Al2HfN2 [C2/m] / HSE06+D3(BJ) / volume per atom 11.0 Å³ per atom
Bi4S5Te [C2/m, #12] / TM / volume per atom 29.4 Å³ per atom
Ru2Nb [P-6m2, #187] / PET-OMAD-S (machine-learned potential) / volume per atom 14.6 Å³ per atom
Au2Ni4MnMgN2 [I4/mmm, #139], under biaxial strain of -2% in the (100) plane / r2SCAN+rVV10 (remark: not the ground state) / volume per atom 11.4 Å³ per atom